DFT results

At the r2SCAN+rVV10 level, the (0001) surface of Bi2SeS2 (R-3m) shows a surface energy of 0.14 J/m2. According to r²SCAN, the (111) surface of Pd3Se4 (Fd-3m) has a surface energy of 0.51 J/m2. At the r²SCAN level, a CsGaH3(100) slab (C2/m) shows a surface energy of 0.11 J/m2. According to r²SCAN, a Pd5B(11-2) slab (P21/c) has a surface energy of 1.68 J/m2. According to r2SCAN+rVV10, a HfSn2F8(201) slab (C2/m) has a surface energy of 0.22 J/m2. According to r²SCAN, the (010) surface of Ir8As23N (Pm) has a surface energy of 1.02 J/m2. According to r²SCAN, a Sc5ZrN4(001) slab (C2/m) has a surface energy of 1.81 J/m2. At the r²SCAN level, a Ba3Si4P6(011) slab (P21/m) shows a surface energy of 0.61 J/m2. According to r2SCAN+rVV10, a LiBaSb(10-11) slab (P63/mmc) (remark: perhaps lowered by a distortion) has a surface energy of 0.67 J/m2. At the r²SCAN level, a Co7Al3(010) slab (C2/m) shows a surface energy of 2.26 J/m2. At the GGA-PBEsol level, a higher manganese silicide Mn4Si7(103) slab (spin-restricted) (remark: may be polar) shows a surface energy of 2.63 J/m2. At the r²SCAN level, a GdFeNi4(041) slab (Cmmm) shows a surface energy of 2.06 J/m2.